cubic GaAs, Coᵢ defect, charge +1, spin 1, about Td symmetry, nucleus: As with 4 Ga at 2.41 to 2.46 Å, 4.98 Å from the atom with the most spin, mean of 4 alike by DD-PBE0 on HSE06 geometries -> quadrupole coupling constant e²qQ/h of ⁷⁵As 30.4 MHz, net spin within the atom's Voronoi cell 0.000 electrons